First-principles data

Calculations on an O atom (bonded to 1 In, 1 Ga and 2 Zn; 2.88 Å from the defect) at interstitial H (charge -1; as a hydroxyl; nearest metals Zn at 2.3 Å, In at 2.6 Å, Zn at 2.9 Å, In at 2.9 Å and Ga at 2.9 Å) in amorphous InGaZnO4 of low density (5.53 g/cm³) with r²SCAN (remark: such values missed their lab check; a learned potential made the glass; metals trap two of the electrons, and in HSE06 such forms are almost never as stable as charge +1; the sign means little, as η is near 1) yield a quadrupole coupling C_Q of ¹⁷O of 4.06 MHz and a field-gradient asymmetry η of 0.96.
Calculations on an O atom (bonded to 3 In and 1 Zn; 2.64 Å from the defect) at interstitial H (charge -1; as H on metal; nearest metals Zn at 1.7 Å, In at 2.3 Å, In at 2.4 Å, In at 2.5 Å and In at 3.0 Å) in amorphous phase of In-Ga-Zn-O with 4:1:1 cation stoichiometry with HSE06 on r²SCAN geometries (remark: such values missed their lab check; a learned potential made the glass; usually not the lowest form at this charge; includes a lasting rearrangement of the glass) yield a quadrupole coupling C_Q of ¹⁷O of 3.57 MHz.
Calculations on an O atom (bonded to 2 Ga and 1 Zn; 2.73 Å from the defect) (the lower in coupling of 2 such) at an O vacancy holding two H (charge 0; as two H on metals; the missing O was bonded to 2 Ga and 2 Zn; nearest metals Ga at 1.9 Å, Zn at 2.3 Å, Zn at 2.7 Å, Zn at 3.0 Å and Ga at 3.0 Å) in amorphous ternary oxide containing gallium and zinc in a mole ratio of 1 to 1 with LAK on r²SCAN geometries (remark: such values missed their lab check; a learned potential made the glass) yield a quadrupole coupling C_Q of ¹⁷O of -4.85 MHz.
Calculations on an O atom (bonded to 1 In and 2 Ga; 3.14 Å from the defect) at interstitial H (charge -1; as H on metal; nearest metals In at 1.7 Å, In at 3.1 Å, In at 3.2 Å, Ga at 3.4 Å and Ga at 3.5 Å) in amorphous In-Ga-Zn oxide (In:Ga:Zn = 2:2:1) with r²SCAN (remark: such values missed their lab check; a learned potential made the glass; usually not the lowest form at this charge; includes a lasting rearrangement of the glass) yield a quadrupole coupling C_Q of ¹⁷O of 5.70 MHz and a field-gradient asymmetry η of 0.24.
Calculations on an O atom (bonded to 3 In and 1 Ga; 2.42 Å from the defect) at an O vacancy (charge +2; the missing O was bonded to 3 In; nearest metals In at 2.1 Å, In at 2.2 Å, In at 2.3 Å, In at 3.2 Å and In at 3.3 Å) in amorphous In-Ga-Zn oxide (In:Ga:Zn = 3:1:1) with LAK on r²SCAN geometries (remark: such values missed their lab check; a learned potential made the glass) yield a quadrupole coupling C_Q of ¹⁷O of -3.33 MHz.
Calculations on an O atom (bonded to 2 In, 1 Ga and 1 Zn; 2.98 Å from the defect) at an O vacancy (charge 0; the missing O was bonded to 1 In, 2 Ga and 1 Zn; nearest metals Ga at 1.7 Å, Ga at 1.7 Å, Zn at 1.8 Å, In at 2.7 Å and Ga at 3.2 Å) in amorphous phase of In-Ga-Zn-O with 1:3:6 cation stoichiometry with LAK on r²SCAN geometries (remark: such values missed their lab check; a learned potential made the glass; the sign means little, as η is near 1) yield a quadrupole coupling C_Q of ¹⁷O of -2.31 MHz.
Calculations on an O atom (bonded to 2 In and 2 Ga; 3.09 Å from the defect) at interstitial H (charge -1; as H on metal; nearest metals In at 1.8 Å, Ga at 2.1 Å, In at 2.3 Å, Ga at 3.3 Å and In at 3.4 Å) in amorphous ternary oxide containing indium and gallium in a mole ratio of 1 to 1 with LAK on r²SCAN geometries (remark: such values missed their lab check; a learned potential made the glass; usually not the lowest form at this charge) yield a quadrupole coupling C_Q of ¹⁷O of -1.51 MHz.
Calculations on an O atom (bonded to 1 In and 2 Ga; 3.52 Å from the defect) at an O vacancy holding one H (charge +1; as H on metal; the missing O was bonded to 4 In; nearest metals In at 2.1 Å, In at 2.2 Å, In at 2.3 Å, Ga at 3.3 Å and In at 3.6 Å) in amorphous In-Ga oxide (In:Ga = 1:2) with r²SCAN (remark: such values missed their lab check; a learned potential made the glass) yield a quadrupole coupling C_Q of ¹⁷O of 6.37 MHz and a field-gradient asymmetry η of 0.41.
With r²SCAN, we obtain for an O atom (bonded to 4 In; 3.77 Å from the defect) at interstitial H (charge +1; as a hydroxyl; nearest metals Zn at 2.4 Å, Ga at 2.5 Å, In at 2.6 Å, In at 2.7 Å and In at 2.7 Å) in amorphous phase of In-Ga-Zn-O with 2:1:1 cation stoichiometry (remark: such values missed their lab check; a learned potential made the glass) a quadrupole coupling C_Q of ¹⁷O of -2.59 MHz and a field-gradient asymmetry η of 0.22.
With r²SCAN, we obtain for an O atom (bonded to 1 In and 2 Zn at 1.90 to 2.10 Å) in amorphous ternary oxide containing indium and zinc in a mole ratio of 1 to 2 (defect-free, melt-quenched sample 1) (remark: such values missed their lab check; a learned potential made the glass) a quadrupole coupling C_Q of ¹⁷O of 3.56 MHz and a field-gradient asymmetry η of 0.51.
Calculations on an O atom (bonded to 1 In, 1 Ga and 2 Zn; 3.02 Å from the defect) at interstitial H (charge -1; as a hydroxyl; nearest metals In at 2.5 Å, In at 2.6 Å, In at 2.8 Å, Zn at 2.8 Å and Ga at 3.0 Å) in amorphous In-Ga-Zn oxide (In:Ga:Zn = 1:1:2) with LAK on r²SCAN geometries (remark: such values missed their lab check; a learned potential made the glass; metals trap two of the electrons, and in HSE06 such forms are almost never as stable as charge +1; includes a lasting rearrangement of the glass) yield a quadrupole coupling C_Q of ¹⁷O of -1.12 MHz.
Calculations on an O atom (bonded to 3 In; to 4 In without the defect; 2.44 Å from the defect) at interstitial H (charge -1; as H on metal; nearest metals In at 1.8 Å, In at 2.5 Å, In at 2.9 Å, In at 3.2 Å and Zn at 3.3 Å) in amorphous phase of In-Ga-Zn-O with 2:1:3 cation stoichiometry with LAK on r²SCAN geometries (remark: such values missed their lab check; a learned potential made the glass; usually not the lowest form at this charge) yield a quadrupole coupling C_Q of ¹⁷O of 4.89 MHz.